Computed values

ZnAl₂TeSe₃ (space group P1, #1), electrons; HSE06 + SOC; thermoelectric power at 300 K and a carrier density of 1e+18 cm⁻³ -318 μV K⁻¹; thermoelectric power at 300 K and a carrier density of 1e+19 cm⁻³ -142 μV K⁻¹; thermoelectric power at 300 K and a carrier density of 1e+20 cm⁻³ -59 μV K⁻¹